DFT results

Calculations on ZnNiP [No. 216] with r2SCAN yield a reflectivity at 450 nm of 38 %, a reflectivity at 550 nm of 37 %, a reflectivity at 633 nm of 26 % and a reflectivity at 650 nm of 21 %.

With r2SCAN, we obtain for Rh2KP2 [No. 139] a reflectivity at 450 nm of 45 %, a reflectivity at 550 nm of 34 %, a reflectivity at 633 nm of 32 % and a reflectivity at 650 nm of 32 %.

With r2SCAN, we obtain for Re4SmSi2 [No. 136] a reflectivity at 450 nm of 53 %, a reflectivity at 550 nm of 49 %, a reflectivity at 633 nm of 49 % and a reflectivity at 650 nm of 49 %.

With r2SCAN, we obtain for Ta9Co2S6 [No. 189] a reflectivity at 450 nm of 45 %, a reflectivity at 550 nm of 44 %, a reflectivity at 633 nm of 50 % and a reflectivity at 650 nm of 50 %.

Calculations on Ga2AuMgBa [No. 44] with r2SCAN yield a reflectivity at 450 nm of 57 %, a reflectivity at 550 nm of 62 %, a reflectivity at 633 nm of 57 % and a reflectivity at 650 nm of 54 %.

Calculations on PtRhNb2 [No. 139] with r2SCAN yield a reflectivity at 450 nm of 58 %, a reflectivity at 550 nm of 64 %, a reflectivity at 633 nm of 63 % and a reflectivity at 650 nm of 63 %.

With r2SCAN, we obtain for Ga5Ru6V [No. 71] a reflectivity at 450 nm of 53 %, a reflectivity at 550 nm of 51 %, a reflectivity at 633 nm of 51 % and a reflectivity at 650 nm of 51 %.

With r2SCAN, we obtain for InPd7P2Te2 [No. 139] a reflectivity at 450 nm of 64 %, a reflectivity at 550 nm of 69 %, a reflectivity at 633 nm of 70 % and a reflectivity at 650 nm of 70 %.

With r2SCAN, we obtain for SnTi2 [No. 194] a reflectivity at 450 nm of 45 %, a reflectivity at 550 nm of 52 %, a reflectivity at 633 nm of 52 % and a reflectivity at 650 nm of 50 %.

Calculations on Pt2LuB [No. 180] with r2SCAN yield a reflectivity at 450 nm of 44 %, a reflectivity at 550 nm of 49 %, a reflectivity at 633 nm of 46 % and a reflectivity at 650 nm of 47 %.

Calculations on Ru7Nb4Ge6 [No. 229] with r2SCAN yield a reflectivity at 450 nm of 55 %, a reflectivity at 550 nm of 60 %, a reflectivity at 633 nm of 61 % and a reflectivity at 650 nm of 61 %.

Calculations on Zn3Pd7 [No. 12] with r2SCAN yield a reflectivity at 450 nm of 58 %, a reflectivity at 550 nm of 62 %, a reflectivity at 633 nm of 64 % and a reflectivity at 650 nm of 64 %.